Calculated properties

r²SCAN+U gives Sr7AgCu24O32 in Cmmm a crystallographic density Dx of 5.42 g/cm³, an energy relative to the most stable decomposition products of 44 meV/atom and a total DOS at the Fermi energy of 0.08 per eV per atom.
r²SCAN+rVV10 predicts that Nb3O7F in Cmmm has a crystallographic density Dx of 5.15 g/cm³, an energy relative to the most stable decomposition products of 13 meV/atom and a cohesive energy of the solid of 6.73 eV atom⁻¹. In the lab, Nb3O7F (orthorhombic, Cmmm) shows a density of 4.37 g/cm³ (calculated from X-ray cell).
r²SCAN+rVV10 predicts that Ta5SbSe3 in Cm has a crystallographic density Dx of 12.33 g/cm³, an energy relative to the most stable decomposition products of 78 meV/atom, a cohesive energy of the solid of 6.34 eV atom⁻¹ and a total DOS at the Fermi energy of 0.38 per eV per atom.
r2SCAN predicts that Pb15GdGeS15 in I4mm has a crystallographic density Dx of 7.45 g/cm³, an energy relative to the most stable decomposition products of 53 meV/atom, a cohesive energy of the solid of 3.63 eV atom⁻¹ and a total DOS at the Fermi energy of 0.17 per eV per atom.
r2SCAN gives WMo2Al8 in C2/m a crystallographic density Dx of 5.99 g/cm³, an energy relative to the most stable decomposition products of 1 meV/atom, a cohesive energy of the solid of 4.67 eV atom⁻¹ and a total DOS at the Fermi energy of 0.05 per eV per atom.
r2SCAN gives ordered Zr0.8Ti0.2C in R-3m a crystallographic density Dx of 6.28 g/cm³, an energy relative to the most stable decomposition products of 39 meV/atom, a cohesive energy of the solid of 7.51 eV atom⁻¹ and a total DOS at the Fermi energy of 0.13 per eV per atom.
PBE0 gives Ca24Mg7AuO32 in C2/m a crystallographic density Dx of 3.72 g/cm³ and an energy relative to the most stable decomposition products of 100 meV/atom.
r2SCAN predicts that Pt2Zn in I4/mmm has a crystallographic density Dx of 17.37 g/cm³, an energy relative to the most stable decomposition products of 17 meV/atom, a cohesive energy of the solid of 4.71 eV atom⁻¹ and a total DOS at the Fermi energy of 0.37 per eV per atom.
r2SCAN predicts that Zr2AgH3 in P-3m1 has a crystallographic density Dx of 6.73 g/cm³, an energy relative to the most stable decomposition products of 86 meV/atom, a cohesive energy of the solid of 3.95 eV atom⁻¹ and a total DOS at the Fermi energy of 0.40 per eV per atom.
r2SCAN predicts that Be2Ga2V6O20·H2O in P1 has a crystallographic density Dx of 2.35 g/cm³, an energy relative to the most stable decomposition products of 37 meV/atom and a cohesive energy of the solid of 5.52 eV atom⁻¹.
r2SCAN gives YScS3 in Pnma a crystallographic density Dx of 3.59 g/cm³, an energy relative to the most stable decomposition products of 12 meV/atom and a cohesive energy of the solid of 5.69 eV atom⁻¹. Experiment gives YScS3 (orthorhombic, Pna21) a density of 3.63 g/cm³ (single crystal, X-ray density).
r2SCAN gives LaTaO4 in Cmc21 a crystallographic density Dx of 7.76 g/cm³, an energy relative to the most stable decomposition products of -49 meV/atom and a cohesive energy of the solid of 7.39 eV atom⁻¹.
PBEsol gives BeHfN2 in P3m1 a crystallographic density Dx of 8.73 g/cm³ and an energy relative to the most stable decomposition products of 147 meV/atom.
r2SCAN gives LuIr4B4 in P2/c a crystallographic density Dx of 14.45 g/cm³, an energy relative to the most stable decomposition products of -3 meV/atom, a cohesive energy of the solid of 6.98 eV atom⁻¹ and a total DOS at the Fermi energy of 0.25 per eV per atom.
r2SCAN predicts that ScAlHf3MoN6 in C2 has a crystallographic density Dx of 10.10 g/cm³, an energy relative to the most stable decomposition products of 126 meV/atom, a cohesive energy of the solid of 6.70 eV atom⁻¹ and a total DOS at the Fermi energy of 0.02 per eV per atom.
r2SCAN gives Pd2HgAl in P4/mmm a crystallographic density Dx of 11.51 g/cm³, an energy relative to the most stable decomposition products of 10 meV/atom, a cohesive energy of the solid of 3.68 eV atom⁻¹ and a total DOS at the Fermi energy of 0.36 per eV per atom.
r2SCAN predicts that ordered IrGe0.5Si0.5 in P21 has a crystallographic density Dx of 14.50 g/cm³, a cohesive energy of the solid of 6.05 eV atom⁻¹ and a total DOS at the Fermi energy of 0.088 per eV per atom.
r2SCAN gives Ta3SbSe6 in P6322 a crystallographic density Dx of 8.22 g/cm³, an energy relative to the most stable decomposition products of 105 meV/atom, a cohesive energy of the solid of 4.90 eV atom⁻¹ and a total DOS at the Fermi energy of 0.08 per eV per atom.
r2SCAN predicts that CsRh8Sb5 in P4/mmm has a crystallographic density Dx of 8.61 g/cm³, an energy relative to the most stable decomposition products of 26 meV/atom, a cohesive energy of the solid of 4.49 eV atom⁻¹ and a total DOS at the Fermi energy of 0.42 per eV per atom.
r2SCAN predicts that Th3As in Pbcm (no spin) has a crystallographic density Dx of 10.51 g/cm³, a cohesive energy of the solid of 5.88 eV atom⁻¹ and a total DOS at the Fermi energy of 0.941 per eV per atom.
r²SCAN+rVV10 gives Na2NbI6 in R-3 a crystallographic density Dx of 4.55 g/cm³, an energy relative to the most stable decomposition products of 35 meV/atom and a cohesive energy of the solid of 2.91 eV atom⁻¹.
r²SCAN+rVV10 gives Na4PtO2(OH)2 in Cmmm a crystallographic density Dx of 4.31 g/cm³ and a cohesive energy of the solid of 3.73 eV atom⁻¹.
r2SCAN predicts that KB3CN2 in Amm2 has a crystallographic density Dx of 2.03 g/cm³, an energy relative to the most stable decomposition products of -34 meV/atom and a cohesive energy of the solid of 6.15 eV atom⁻¹.
r²SCAN+rVV10 gives Ti16N17 in P-1 a crystallographic density Dx of 5.25 g/cm³, an energy relative to the most stable decomposition products of -6 meV/atom, a cohesive energy of the solid of 6.85 eV atom⁻¹ and a total DOS at the Fermi energy of 0.31 per eV per atom.